Formula & Symmetry & System & Functional & Result & measured \\
\hline
Be4P2S & R-3m & - & r²SCAN+rVV10 & net magnetic moment μ 0.0 μB/atom & - \\
SrO2 & C2/c & - & r2SCAN & ρ 4.53 g cm⁻³; decomposition energy (negative if stable) -104 meV atom⁻¹; cohesive energy E$_c$ 4.59 eV/atom & SrO2 (tetragonal, I4/mmm): density 4.78 g/cm³ (298 K) \\
Ta2VN5 & Cmc21 & - & r2SCAN & calculated E$_g$^dir 1.35 eV & - \\
monoclinic FeB$_3$ & P2$_1$/m & - & r2SCAN & ρ 5.08 g cm⁻³; decomposition energy (negative if stable) 36 meV atom⁻¹; cohesive energy E$_c$ 5.91 eV/atom; N(E$_F$) 0.04 per eV per atom & - \\
cubic ScWP$_2$ & F-43m & - & the learned potential PET-MAD, at its own relaxed structure and not DFT's & volume after relaxation with a machine learning potential 16.27 Å³ per atom; MLIP formation energy (MLIP-relaxed structures) -0.917 eV/atom; ΔE$_{MLIP}$ vs. competing phases (all phases MLIP-relaxed) 138 meV atom⁻¹ & - \\
monoclinic Si$_6$B$_7$P$_7$H$_{36}$ & P2 & - & DD-r²SCANH & calculated band gap E$_g$ 8.2 eV & - \\
Cr3O8 & P-3 & - & r²SCAN+U & bulk modulus 19 GPa & - \\
tetragonal RuRhAl$_2$ & P4/mmm & - & r2SCAN & net magnetic moment μ 0.0 μB/atom & - \\
tetragonal NbVMn$_6$ & P4/mmm & (111)-oriented surface & r2SCAN & work function Φ 3.9 eV & - \\
monoclinic Ir$_4$B & P2$_1$/m & - & r2SCAN & E$_f$ -0.1 eV/atom & - \\
monoclinic Ag$_3$F$_8$ & P2$_1$/c & - & r²SCAN+rVV10 & E$_f$ -1.3 eV/atom & - \\
tetragonal Sc$_2$HfSi & P-4 & - & r2SCAN & net magnetic moment μ 0.0 μB/atom & - \\
SrGdMnRhO6 & P21 & - & r²SCAN+U & volume 12 Å³ per atom & - \\
cubic Nb$_{12}$Mn$_3$Fe & Fm-3 & - & PBEsol & E$_f$ 0.0 eV/atom & - \\
Ge2O3(TeO3) & P31m & - & HSE06 & calculated E$_g$^dir 3.34 eV & - \\
tetragonal FeGaAl & I4mm & - & r2SCAN & max. atomic moment 1.36 Bohr magnetons; volume magnetization μ$_{0M}$ 0.00 T; unsigned degree of spin polarisation at E$_F$ 0.00 %; ferromagnetic stabilization energy relative to the lowest competing magnetic order -140 meV per magnetic atom & - \\